{"compound": "TiAl3", "space_group": "I4/mmm", "system": "Cu migration by the vacancy mechanism, on Al's site, paired with a vacancy of Al, rich limits set by the pure elements or spontaneous vacancies, ignoring other compounds", "method": "PBEsol on r2SCAN geometries", "remark": "the same calculation in r2SCAN missed its lab check; diffusion in real samples may be far faster", "activation energy for diffusion including vacancy formation in the titanium-rich limit [eV]": 3.11, "activation energy for diffusion including vacancy formation in the aluminum-rich limit [eV]": 3.65}
{"compound": "amorphous Ta2O5 with 4.7 OH per nm²", "system": "reaction [C2H5O]* + Hf(NMe2)4 → NMe2* + [C2H5O]Hf(NMe2)3 (Hf(NMe2)4 = tetrakis(dimethylamido)hafnium) at a full inhibitor layer of ethanol (bound by EtOH + OH* → C2H5O* + H2O; 4.7 per nm²), 1.27 nm² cell, gas at 10 Pa", "method": "transition-state theory on optB88-vdW//r2SCAN+rVV10", "remark": "not checked against measurements; from a constrained structure, not a true saddle; one patch of a glass that a learned potential made; the products lie above the transition state; the slab has a lower form; with estimated vibrations", "activation energy of the reaction from the adsorbed state, from the local Arrhenius slope at 250 °C [eV]": 0.88, "lg(k/s⁻¹) for the reaction starting from the adsorbed state, 250 °C": 4.6, "log10 of the reactive sticking coefficient at 250 °C": -7.6}
{"compound": "amorphous MoO3 with 4.1 OH/nm² (model of the native oxide on Mo)", "system": "reaction O-H* + Hf(NMe2)4 → O-Hf(NMe2)3* + HNMe2 (Hf(NMe2)4 = tetrakis(dimethylamido)hafnium) at a full inhibitor layer of ethanol (bound by EtOH + OH* → C2H5O* + H2O; 3.4 per nm²), less one molecule per cell,, 1.46 nm² supercell, gas pressure 10 Pa", "method": "transition-state theory on rev-vdW-DF2//r2SCAN+rVV10", "remark": "not checked against measurements; may be too low, as electrons probably enter the slab's coarsely sampled conduction band; one patch of a glass that a learned potential made; with estimated vibrations", "activation energy from the local Arrhenius slope for gaseous product desorption at 250 °C [eV]": 0.88, "log10 of the rate coefficient for desorption of the gaseous product in s⁻¹ at 250 °C": 10.3}
{"compound": "H-terminated Si(111) (initially one H per surface Si) with 2.6 H atoms per nm² replaced by Br", "system": "recoil ejection of Br from the surface, one trajectory with 4.817 eV imparted along the outward normal to the topmost atom, Br, held to the surface by 1 Br-Si bond, 1.15 nm² surface cell at 0 K", "method": "r2SCAN molecular dynamics", "normal kinetic energy of the Br atom at 16.19 fs [eV]": 3.95, "normal kinetic energy of the Br atom at 33.79 fs [eV]": 2.80, "normal kinetic energy of the Br atom at 55.79 fs [eV]": 1.76, "normal kinetic energy of the Br atom at 82.19 fs [eV]": 1.00, "normal kinetic energy of the Br atom at 117.39 fs [eV]": 0.68}
{"compound": "amorphous TiO2 surface with an OH density of 4.1 nm⁻²", "system": "reaction [C5H7O2]* + Ru(tmm)(CO)3 → [C5H7O2]Ru(tmm)(CO)2* + CO (Ru(tmm)(CO)3 = tricarbonyl(trimethylenemethane)ruthenium) at a full inhibitor layer of acetylacetone (enol) (bound by Hacac + OH* → C5H7O2* + H2O; 2.0 per nm²), 1.46 nm² supercell, gas pressure 10 Pa", "method": "transition-state theory on optB88-vdW//r2SCAN+rVV10", "remark": "not checked against measurements; one patch of a glass that a learned potential made; with estimated vibrations", "activation energy of the reaction from the adsorbed state, from the local Arrhenius slope at 250 °C [eV]": 1.73, "lg(k/s⁻¹) for the reaction starting from the adsorbed state, 250 °C": -3.9, "log10 of the reverse rate constant in s⁻¹ at 250 °C": 9.7, "activation energy from the local Arrhenius slope for gaseous product desorption at 250 °C [eV]": 0.22, "log10 of the rate coefficient for desorption of the gaseous product in s⁻¹ at 250 °C": 10.4, "log10 of the reactive sticking coefficient at 250 °C": -12.7}
{"compound": "O-containing symmetric tilt CSL boundary Σ13 (510)[001] in fcc-Cu", "system": "interstitial site, solute coverage 1.02 atoms/nm²", "method": "PBEsol + Landauer transport", "remark": "the same calculation in r2SCAN missed its lab check on pure metals' clean boundaries; may not be converged", "solute-induced increase in specific grain boundary resistance [fΩ m²]": 0.117, "area-normalized resistance [fΩ m²]": 0.228, "mean electron reflectivity [%]": 20.5, "Landauer–Büttiker conductance per unit area [×10¹⁵ S/m²]": 0.8999}
{"compound": "c-[C(C(CH2)(CH3))CHCHC(CH3)CHCH]* + O* → c-[C(C(CH)(CH3))CHCHC(CH3)CHCH]* + OH* on Ru(0001)", "method": "rev-vdW-DF2", "carbon-hydrogen distance in the activated complex (bond being broken) [Å]": 1.46, "hydrogen-oxygen distance in the activated complex (bond being formed) [Å]": 1.29, "modulus of the imaginary harmonic frequency of the transition structure on a rigid slab [cm-1]": 1625, "net adsorbate charge at the transition state from Bader analysis [e]": -1.35, "ZPE correction to Ea,fwd [eV]": -0.16}
{"compound": "amorphous Al2O3 surface with an OH density of 7.2 nm⁻²", "system": "reaction C5H15N2OSi* + H* → C5H16N2OSi at a full inhibitor layer of tris(dimethylamino)(methyl)silane (bound by SiMe(NMe2)3 + H* → SiC5H15N2* + C2H7N; 1.8 per nm²), 1.11 nm² of surface per supercell", "method": "r2SCAN+rVV10", "remark": "one patch of a glass that a learned potential made; the slab has a lower form", "QTAIM charge of the reacting Al atom at the transition state [e]": 2.60, "QTAIM charge of the reacting H atom at the transition state [e]": 0.63}
{"compound": "the gas-phase dissociation Nb(OH)4⁻ → Nb(OH)3⁻ + OH", "method": "ωB97M-V//ωB97X-D3(BJ)", "remark": "not checked against measurements", "fragmentation energy at 0 K [eV]": 4.58}
{"compound": "zinc blende Al0.75Sc0.25N with Hf on 8.33% of the cation sites and C on 8.33% of the anion sites", "system": "stress-free, one quasi-random Al32Sc12Hf4C4N44 cell", "method": "HSE06 on r2SCAN+rVV10 geometries", "remark": "not checked against measurements", "E_VBM − E_VBM(wurtzite), aligned at the anions [eV]": -0.15, "conduction band minimum relative to that of the wurtzite phase, anion-aligned [eV]": -0.79}
{"compound": "amorphous In-Ga-Zn oxide (In:Ga:Zn = 1:1:4)", "system": "O vacancy (charge +1)", "method": "HSE06 on r2SCAN geometries", "remark": "not checked against measurements; a learned potential made the glass; such forms are almost never the stable ones; some sites may ionize in a larger cell", "rms width of the whole ESR spectrum from In, Ga and H hyperfine splittings (mean of 21 sites) [mT]": 79.6, "minimum standard deviation of the full EPR spectrum due to In, Ga and H hyperfine coupling among 21 sites [mT]": 3.5, "σ of the entire EPR pattern (In, Ga and H hfs), max of 21 sites [mT]": 461.4, "1σ spread among 21 sites in the standard deviation of the whole electron spin resonance pattern due to indium, gallium and hydrogen hyperfine splittings [mT]": 106.0}
{"compound": "unsupported (110) nanosheet of 10 cation layers taken from cubic rock-salt MgO (Fm-3m)", "system": "pristine surfaces, 2D lattice optimized, areas of the initial as-cut cell", "method": "one-shot HSE06 on r2SCAN+rVV10 orbitals and geometries", "remark": "not checked against measurements; the k-mesh can miss a band edge", "χ (bulk CBM, two-surface average) [eV]": -0.03}